DFT results

Calculations on an O atom (bonded to 1 Ga and 3 Zn; 3.18 Å from the defect) at an O vacancy holding one H (charge -1; as H on metal; the missing O was bonded to 4 Zn; nearest metals Zn at 1.6 Å, Zn at 1.7 Å, Zn at 1.7 Å, Zn at 2.2 Å and Zn at 3.5 Å) in amorphous Ga-Zn-O with Ga:Zn = 1:5 with DFT (r2SCAN) (remark: such values missed their lab check; a learned potential made the glass; metals trap two of the electrons, and in HSE06 such forms are almost never as stable as charge +1) yield a ¹⁷O quadrupolar coupling constant C_Q of -3.49 MHz and an electric-field-gradient (EFG) asymmetry η of 0.66.

Calculations on an O atom (of a hydroxyl; neighbours Ga at 1.91 Å (which has 4 O), Ga at 2.03 Å (5 O); H at 1.005 Å; 1.0 Å from the defect) at interstitial H (charge -1; as a hydroxyl; nearest metals Ga at 2.5 Å, Ga at 2.5 Å, Ga at 2.6 Å, Ga at 2.6 Å and Ga at 2.9 Å) in amorphous In-Ga-O with In:Ga = 1:5 with LAK on r2SCAN geometries (remark: such values missed their lab check; a learned potential made the glass; metals trap two of the electrons, and in HSE06 such forms are almost never as stable as charge +1; includes a lasting rearrangement of the glass) yield a ¹⁷O quadrupolar coupling constant C_Q of 5.69 MHz and an electric-field-gradient (EFG) asymmetry η of 0.42.

With LAK on r2SCAN geometries, we obtain for an O atom (neighbours Ga at 1.85 Å (which has 4 O), Zn at 1.90 Å (3 O), In at 2.15 Å (5 O); 2.75 Å from the defect) at an O vacancy holding one H (charge +1; as H on metal; the missing O was bonded to 1 In, 1 Ga and 1 Zn; nearest metals Ga at 1.9 Å, Zn at 1.9 Å, In at 2.2 Å, Ga at 3.5 Å and Ga at 3.5 Å) in a-InGaZnO₄ cooled at a rate of 3 × 10¹² K/s (remark: such values missed their lab check; a learned potential made the glass) a ¹⁷O quadrupolar coupling constant C_Q of 4.85 MHz and an electric-field-gradient (EFG) asymmetry η of 0.35.

Calculations on an O atom (bonded to 3 Ga; to 4 Ga without the defect; 3.40 Å from the defect) at interstitial H (charge -1; as H on metal; nearest metals In at 1.7 Å, In at 2.3 Å, Ga at 3.0 Å, In at 3.1 Å and Ga at 3.1 Å) in amorphous In-Ga-O with In:Ga = 1:2 with LAK on r2SCAN geometries (remark: such values missed their lab check; a learned potential made the glass; usually not the lowest form at this charge) yield a ¹⁷O quadrupolar coupling constant C_Q of 3.07 MHz.

Calculations on an O atom (neighbours In at 2.16 Å (which has 6 O), In at 2.17 Å (6 O), In at 2.19 Å (5 O), In at 2.20 Å (5 O); 2.98 Å from the defect) at an O vacancy (charge +2; the missing O was bonded to 2 In and 2 Zn; nearest metals In at 2.3 Å, In at 2.6 Å, Zn at 2.7 Å, Zn at 3.0 Å and Zn at 3.1 Å) in amorphous multicomponent oxide with In, Ga and Zn cations in a mole ratio of 2:1:3 with LAK on r2SCAN geometries (remark: such values missed their lab check; a learned potential made the glass; the sign means little, as η is near 1) yield a ¹⁷O quadrupolar coupling constant C_Q of -1.75 MHz and an electric-field-gradient (EFG) asymmetry η of 0.92.

Calculations on an O atom (bonded to 3 In; 3.32 Å from the defect) at an O vacancy with one H 3.1 Å away (charge -1; as H on metal; the missing O was bonded to 4 In; the metals nearest to the vacant site are In at 1.7 Å, In at 1.9 Å, In at 2.2 Å, In at 3.1 Å and In at 3.7 Å) in amorphous multicomponent oxide with In, Ga and Zn cations in a mole ratio of 10:1:1 with DFT (r2SCAN) (remark: such values missed their lab check; a learned potential made the glass; it may ionize in a larger cell; metals trap two of the electrons, and in HSE06 such forms are almost never as stable as charge +1) yield a ¹⁷O quadrupolar coupling constant C_Q of 4.93 MHz and an electric-field-gradient (EFG) asymmetry η of 0.83.

Calculations on an O atom (bonded to 3 In and 1 Zn; 3.58 Å from the defect) at interstitial H (charge -1; as H on metal; nearest metals Zn at 1.9 Å, In at 1.9 Å, Zn at 1.9 Å, Zn at 3.2 Å and Zn at 3.2 Å) in amorphous In-Zn-O with In:Zn = 1:2 with HSE06 on r2SCAN geometries (remark: such values missed their lab check; a learned potential made the glass; usually not the lowest form at this charge; includes a lasting rearrangement of the glass) yield a ¹⁷O quadrupolar coupling constant C_Q of -2.53 MHz.

Calculations on an O atom (bonded to 1 In and 2 Ga; to 1 In, 2 Ga and 1 Zn without the defect; 2.56 Å from the defect) at an O vacancy holding one H (charge -1; as H on metal; the missing O was bonded to 2 In, 1 Ga and 1 Zn; nearest metals Zn at 1.9 Å, In at 2.3 Å, In at 2.3 Å, Ga at 2.5 Å and In at 3.4 Å) in amorphous In-Ga-Zn oxide (In:Ga:Zn = 1:2:1) with DFT (r2SCAN) (remark: such values missed their lab check; a learned potential made the glass; it may ionize in a larger cell; metals trap two of the electrons, and in HSE06 such forms are almost never as stable as charge +1) yield a ¹⁷O quadrupolar coupling constant C_Q of 4.97 MHz and an electric-field-gradient (EFG) asymmetry η of 0.52.

With DFT (r2SCAN), we obtain for an O atom (bonded to 1 In, 2 Ga and 1 Zn; 3.00 Å from the defect) at interstitial H (charge -1; as a hydroxyl; nearest metals Zn at 2.2 Å, In at 2.4 Å, In at 2.6 Å, In at 2.8 Å and Ga at 3.3 Å) in amorphous multicomponent oxide with In, Ga and Zn cations in a mole ratio of 2:3:1 (remark: such values missed their lab check; a learned potential made the glass; metals trap two of the electrons, and in HSE06 such forms are almost never as stable as charge +1) a ¹⁷O quadrupolar coupling constant C_Q of 6.54 MHz and an electric-field-gradient (EFG) asymmetry η of 0.50.

Calculations on an O atom (bonded to 3 Ga; to 3 Ga and 1 Zn without the defect; 3.72 Å from the defect) at interstitial H (charge -1; as H on metal; nearest metals Ga at 1.5 Å, Zn at 2.0 Å, Ga at 3.0 Å, Ga at 3.3 Å and Ga at 3.3 Å) in amorphous Ga-Zn-O with Ga:Zn = 5:1 with HSE06 on r2SCAN geometries (remark: such values missed their lab check; a learned potential made the glass; usually not the lowest form at this charge; includes a lasting rearrangement of the glass; the sign means little, as η is near 1) yield a ¹⁷O quadrupolar coupling constant C_Q of -4.60 MHz.

Calculations on an O atom (bonded to 1 Ga and 2 Zn at 1.82 to 1.91 Å) (the lower in coupling of 2 such) in amorphous Ga-Zn-O with Ga:Zn = 1:1 (defect-free, quenched sample 7) with r2SCAN with semicore states (remark: such values missed their lab check; a learned potential made the glass; the sign means little, as η is near 1) yield a ¹⁷O quadrupolar coupling constant C_Q of -5.13 MHz.

With LAK on r2SCAN geometries, we obtain for an O atom (bonded to 3 In and 1 Zn; 3.25 Å from the defect) at an O vacancy (charge 0; the missing O was bonded to 3 In and 1 Zn; nearest metals Zn at 1.5 Å, In at 2.1 Å, In at 2.1 Å, In at 2.6 Å and In at 3.5 Å) in amorphous multicomponent oxide with In, Ga and Zn cations in a mole ratio of 2:1:1 (remark: such values missed their lab check; a learned potential made the glass; it may ionize in a larger cell) a ¹⁷O quadrupolar coupling constant C_Q of 2.70 MHz.

With HSE06 on r2SCAN geometries, we obtain for an O atom (bonded to 3 In and 1 Ga; 3.18 Å from the defect) at interstitial H (charge -1; as H on metal; nearest metals Zn at 1.6 Å, In at 2.4 Å, Ga at 2.9 Å, In at 3.0 Å and In at 3.0 Å) in amorphous multicomponent oxide with In, Ga and Zn cations in a mole ratio of 4:1:1 (remark: such values missed their lab check; a learned potential made the glass; usually not the lowest form at this charge) a ¹⁷O quadrupolar coupling constant C_Q of 2.40 MHz.

With r2SCAN with semicore states, we obtain for an O atom (bonded to 2 In and 2 Zn at 1.96 to 2.19 Å) in amorphous In-Zn-O with In:Zn = 1:1 (defect-free, quenched sample 7) (remark: such values missed their lab check; a learned potential made the glass) a ¹⁷O quadrupolar coupling constant C_Q of -2.41 MHz.

Calculations on an O atom (bonded to 2 In and 2 Ga; to 1 In and 2 Ga without the defect; 3.94 Å from the defect) at an O vacancy (charge +2; the missing O was bonded to 1 In and 2 Ga; nearest metals In at 2.2 Å, Ga at 2.4 Å, Ga at 2.8 Å, In at 2.9 Å and In at 3.4 Å) in amorphous In-Ga-O with In:Ga = 1:1 with HSE06 on r2SCAN geometries (remark: such values missed their lab check; a learned potential made the glass; includes a lasting rearrangement of the glass; the sign means little, as η is near 1) yield a ¹⁷O quadrupolar coupling constant C_Q of -2.23 MHz.

Calculations on an O atom (bonded to 2 In and 2 Ga at 1.88 to 2.45 Å) in amorphous In-Ga-O with In:Ga = 2:1 (defect-free, quenched sample 7) with r2SCAN with semicore states (remark: such values missed their lab check; a learned potential made the glass) yield a ¹⁷O quadrupolar coupling constant C_Q of -2.08 MHz.

Calculations on an O atom (bonded to 1 In and 2 Ga at 1.86 to 2.19 Å) in amorphous multicomponent oxide with In, Ga and Zn cations in a mole ratio of 1:4:1 (defect-free, quenched sample 7) with LAK on r2SCAN geometries (remark: such values missed their lab check; a learned potential made the glass) yield a ¹⁷O quadrupolar coupling constant C_Q of -2.55 MHz.

With DFT (r2SCAN), we obtain for an O atom (bonded to 1 Ga and 3 Zn; 3.64 Å from the defect) at interstitial H (charge -1; as a hydroxyl; nearest metals Zn at 2.5 Å, Zn at 2.5 Å, Zn at 2.5 Å, Zn at 2.8 Å and Ga at 3.2 Å) in amorphous In-Ga-Zn oxide (In:Ga:Zn = 1:1:4) (remark: such values missed their lab check; a learned potential made the glass; it may ionize in a larger cell; metals trap two of the electrons, and in HSE06 such forms are almost never as stable as charge +1) a ¹⁷O quadrupolar coupling constant C_Q of 1.91 MHz and an electric-field-gradient (EFG) asymmetry η of 0.40.

With r2SCAN with semicore states, we obtain for an O atom (bonded to 1 In and 2 Zn at 1.94 to 2.15 Å) in amorphous In-Zn-O with In:Zn = 1:5 (defect-free, quenched sample 5) (remark: such values missed their lab check; a learned potential made the glass) a ¹⁷O quadrupolar coupling constant C_Q of 2.31 MHz.

With DFT (r2SCAN), we obtain for an O atom (bonded to 2 In and 1 Ga; 2.39 Å from the defect) at interstitial H (charge -1; as H on metal; nearest metals In at 1.8 Å, Ga at 1.9 Å, Ga at 2.3 Å, In at 2.6 Å and Ga at 3.7 Å) in amorphous multicomponent oxide with In, Ga and Zn cations in a mole ratio of 3:2:1 (remark: such values missed their lab check; a learned potential made the glass; usually not the lowest form at this charge; includes a lasting rearrangement of the glass) a ¹⁷O quadrupolar coupling constant C_Q of 4.28 MHz and an electric-field-gradient (EFG) asymmetry η of 0.41.

Calculations on an O atom (bonded to 2 In and 1 Zn; to 3 In and 1 Zn without the defect; 2.92 Å from the defect) at interstitial H (charge -1; as H on metal; nearest metals Zn at 1.7 Å, In at 2.2 Å, In at 2.4 Å, Zn at 3.1 Å and In at 3.1 Å) in amorphous In-Zn-O with In:Zn = 5:1 with HSE06 on r2SCAN geometries (remark: such values missed their lab check; a learned potential made the glass; usually not the lowest form at this charge; includes a lasting rearrangement of the glass; the sign means little, as η is near 1) yield a ¹⁷O quadrupolar coupling constant C_Q of 5.48 MHz.

Calculations on an O atom (bonded to 3 In and 1 Zn; 3.29 Å from the defect) at two interstitial H from a split H2 (charge 0; as one H on metal and a hydroxyl; the metals nearest to either H are Zn at 1.6 Å, Zn at 1.9 Å, Ga at 2.3 Å, Zn at 2.5 Å and In at 2.7 Å) in amorphous multicomponent oxide with In, Ga and Zn cations in a mole ratio of 3:1:2 with LAK on r2SCAN geometries (remark: such values missed their lab check; a learned potential made the glass; includes a lasting rearrangement of the glass) yield a ¹⁷O quadrupolar coupling constant C_Q of -1.35 MHz.

Calculations on an O atom (bonded to 3 Ga; 3.08 Å from the defect) (the lower in coupling of 2 such) at interstitial H (charge -1; as a hydroxyl; nearest metals Ga at 2.4 Å, Ga at 2.6 Å, Ga at 2.6 Å, Ga at 2.7 Å and Ga at 2.8 Å) in Ga₂O₃ in the amorphous phase with LAK on r2SCAN geometries (remark: such values missed their lab check; a learned potential made the glass; metals trap two of the electrons; includes a lasting rearrangement of the glass) yield a ¹⁷O quadrupolar coupling constant C_Q of 3.79 MHz.

Calculations on an O atom (bonded to 2 In and 1 Zn at 1.93 to 2.09 Å) in amorphous In-Ga-Zn oxide (In:Ga:Zn = 3:1:1) (defect-free, quenched sample 8) with r2SCAN with semicore states (remark: such values missed their lab check; a learned potential made the glass) yield a ¹⁷O quadrupolar coupling constant C_Q of 3.90 MHz.

Calculations on an O atom (neighbours Ga at 1.82 Å (which has 4 O), Zn at 1.87 Å (3 O), Zn at 1.90 Å (4 O); 2.38 Å from the defect) at an O vacancy holding two H (charge 0; as two H on metals; the missing O was bonded to 1 Ga and 3 Zn; nearest metals Zn at 1.7 Å, Zn at 2.0 Å, Ga at 2.3 Å, Zn at 2.9 Å and Ga at 3.2 Å) in amorphous multicomponent oxide with In, Ga and Zn cations in a mole ratio of 1:3:2 with LAK on r2SCAN geometries (remark: such values missed their lab check; a learned potential made the glass) yield a ¹⁷O quadrupolar coupling constant C_Q of 4.89 MHz and an electric-field-gradient (EFG) asymmetry η of 0.54.

With HSE06 on r2SCAN geometries, we obtain for an O atom (bonded to 3 In and 1 Zn; 2.87 Å from the defect) (the lower in coupling of 2 such) at interstitial H (charge -1; as H on metal; nearest metals In at 1.8 Å, In at 2.0 Å, Zn at 2.9 Å, Zn at 3.1 Å and In at 3.4 Å) in amorphous In-Zn-O with In:Zn = 2:1 (remark: such values missed their lab check; a learned potential made the glass; usually not the lowest form at this charge) a ¹⁷O quadrupolar coupling constant C_Q of -0.35 MHz.

Calculations on an O atom (bonded to 1 Ga and 3 Zn at 1.90 to 2.30 Å) (the higher in coupling of 2 such) in amorphous Ga-Zn oxide (Ga:Zn = 1:2) (defect-free, quenched sample 5) with r2SCAN with semicore states (remark: such values missed their lab check; a learned potential made the glass) yield a ¹⁷O quadrupolar coupling constant C_Q of 4.87 MHz.

With HSE06 on r2SCAN geometries, we obtain for an O atom (bonded to 4 In; 3.93 Å from the defect) at interstitial H (charge +1; as a hydroxyl; nearest metals In at 2.6 Å, In at 2.7 Å, In at 3.1 Å, In at 3.3 Å and In at 3.4 Å) in amorphous In2O3 (remark: such values missed their lab check; a learned potential made the glass; includes a lasting rearrangement of the glass) a ¹⁷O quadrupolar coupling constant C_Q of -1.95 MHz.

Calculations on an O atom (bonded to 1 Ga and 3 Zn; 3.33 Å from the defect) at an O vacancy holding one H (charge +1; as H on metal; the missing O was bonded to 1 Ga and 3 Zn; nearest metals Ga at 1.8 Å, Zn at 2.0 Å, Zn at 2.3 Å, Zn at 2.8 Å and Ga at 3.4 Å) in amorphous multicomponent oxide with In, Ga and Zn cations in a mole ratio of 1:3:6 with LAK on r2SCAN geometries (remark: such values missed their lab check; a learned potential made the glass) yield a ¹⁷O quadrupolar coupling constant C_Q of -2.09 MHz.

With LAK on r2SCAN geometries, we obtain for an O atom (bonded to 3 In; 3.75 Å from the defect) at interstitial H (charge -1; as a hydroxyl; nearest metals In at 2.3 Å, In at 2.4 Å, In at 2.7 Å, In at 2.9 Å and In at 2.9 Å) in amorphous In-Ga-O with In:Ga = 3:1 (remark: such values missed their lab check; a learned potential made the glass; metals trap two of the electrons, and in HSE06 such forms are almost never as stable as charge +1) a ¹⁷O quadrupolar coupling constant C_Q of 4.78 MHz.

Calculations on an O atom (bonded to 1 In, 1 Ga and 2 Zn; to 1 Ga and 2 Zn without the defect; 2.94 Å from the defect) at interstitial H (charge -1; as H on metal; nearest metals Zn at 1.6 Å, In at 2.0 Å, Zn at 2.4 Å, Zn at 2.6 Å and Zn at 3.2 Å) in amorphous multicomponent oxide with In, Ga and Zn cations in a mole ratio of 5:1:6 with DFT (r2SCAN) (remark: such values missed their lab check; a learned potential made the glass; usually not the lowest form at this charge; includes a lasting rearrangement of the glass) yield a ¹⁷O quadrupolar coupling constant C_Q of 2.23 MHz and an electric-field-gradient (EFG) asymmetry η of 0.34.

With HSE06 on r2SCAN geometries, we obtain for an O atom (bonded to 3 In; 1.46 Å from the defect) at interstitial H (charge +1; as a hydroxyl; nearest metals In at 2.6 Å, In at 2.6 Å, In at 2.7 Å, In at 2.7 Å and In at 2.8 Å) in amorphous In-Ga-Zn oxide (In:Ga:Zn = 5:1:3) (remark: such values missed their lab check; a learned potential made the glass; the sign means little, as η is near 1) a ¹⁷O quadrupolar coupling constant C_Q of 2.46 MHz.